{"formula": "NaSr2TlCl6", "sg": "R3", "xc": "DFT (r2SCAN)", "static relative permittivity": 7.3}
{"formula": "ZrV3C4", "sg": "Pmm2", "case": "on the lattice of TiV3C4", "xc": "hybrid DFT (HSE06)", "remark": "without LO-TO splitting", "highest optical phonon frequency at Γ [cm⁻¹]": 785}
{"formula": "HfZr2TiO8", "sg": "Pm", "case": "+3% biaxial strain in the (001) plane", "xc": "evGW0@r2SCAN", "calculated direct band gap [eV]": 6.418}
{"formula": "MnGa", "sg": "P213", "case": "on the lattice of MnSi", "xc": "HISS", "electronic density of states near the Fermi level (within about 0.2 eV) [states/eV per atom]": 0.479, "spin polarization ratio near the Fermi energy [%]": -54.45, "largest atomic spin magnetic moment [Bohr magnetons]": 3.796}
{"formula": "Cs2GeF2Cl4", "sg": "I4/mmm", "case": "+3% biaxial strain in the (001) plane", "xc": "DFT-PBEsol", "energy relative to the unstrained structure [meV/atom]": 1.901, "average in-plane normal stress (+ tensile, − compressive) [GPa]": 0.344}
{"formula": "PdNiGaAl", "sg": "P4mm", "xc": "SevenNet-l3i5 (machine-learned potential)", "remark": "doubtful: it relaxed to a cell whose proportions differ from the given one's by over 8%", "volume [Å³/atom]": 13.6}
{"formula": "CaMgAu2", "sg": "P4/mmm", "xc": "DFT (LDA)", "ΔE_f [eV atom⁻¹]": -0.71}
{"formula": "α-CaF2", "experiment": "bulk modulus 84.5 GPa (adiabatic)", "xc": "DFT-PBEsol", "B_0 [GPa]": 87}
{"formula": "In2GaP3", "sg": "I-4m2", "case": "at 4 GPa", "xc": "PBEsol0", "calculated E_g [eV]": 2.46}
{"formula": "BaVZnF6", "sg": "P312", "xc": "WC", "effective mass of electrons [m_0]": 0.65}
{"formula": "Ca2Pd2CoNiP4", "sg": "C222", "xc": "BEEF-vdW", "electronic density of states near the Fermi level (within about 0.4 eV) [states/eV per atom]": 0.544, "spin polarization ratio near the Fermi energy [%]": -17.02, "largest atomic spin magnetic moment [Bohr magnetons]": 1.002, "excess enthalpy over a mechanical mixture of I-4m2 CaPdNiP2 and I-4m2 CaPdCoP2 [meV/atom]": -0.356}
{"formula": "Ba2SrMn2O8", "sg": "R-3m", "xc": "MS0", "largest atomic spin magnetic moment [Bohr magnetons]": 1.566}